Calculated properties

Li2TaNbO6 in Pmm2, neutral Nb-on-Ta antisite, 40-atom cell, from the pure elements
functional: r2SCAN
defect formation enthalpy ΔH_f: 0.7 eV

Ac2MnNiO6 in C2/m, no. 12, neutral Ni monovacancy, supercell size: 40 atoms, reference: pure elements
functional: HSE06
remark: doubtful: it includes the strain energy of another functional's geometry
defect formation enthalpy ΔH_f: 6.0 eV

Br5ClHfRb2 in I4mm, no. 107, neutral Br on the Cl site, supercell size: 36 atoms, reference: pure elements
functional: r²SCAN+D3(BJ)-ATM
defect formation enthalpy ΔH_f: 0.4 eV

PdAu3Cu2In3 in P-62m, neutral In vacancy, 27-atom cell, from the pure elements
functional: r²SCAN+SOC
remark: doubtful: it includes the strain energy of another functional's geometry
defect formation enthalpy ΔH_f: 0.7 eV